Computed values

tetragonal lithium manganese fluoride (LiMn<sub>2</sub>F<sub>5</sub>) (I-42m) / r²SCAN / maximum local magnetic moment: 4.21 Bohr magnetons / saturation magnetisation μ_0M_s: 0.00 T / energy of the lowest non-ferromagnetic order relative to the ferromagnetic state: -21 meV per magnetic atom
monoclinic Tl<sub>2</sub>Fe<sub>3</sub>O<sub>11</sub>As<sub>2</sub> (C2) / r²SCAN / calculated direct band gap: 0.68 eV